Compound  Functional  Calculated band gap [eV]
calcium carbide-II  r²SCAN+rVV10  2.20